Computed values

orthorhombic Al1 Au4 Hf1 (Cmmm) by GGA-PBEsol → bulk resistivity at room temperature 13.8 μΩ-cm
IrZnGa (P-62m) by r2SCAN meta-GGA → bulk resistivity at room temperature 24.0 μΩ-cm
ScTi2PtN (I4/mcm) by r2SCAN meta-GGA → bulk resistivity at room temperature 37.1 μΩ-cm
orthorhombic Cu1 Ir1 Nb1 Ru1 (Pmmm) by GGA-PBEsol → bulk resistivity at room temperature 23.2 μΩ-cm